Simulation summary

compound  space group  system  functional  CBM depth below vacuum [eV]
wolframite-type ScTaO4  P2/c  (110) surface, 11.0 Å film  vdW-DF-cx  3.22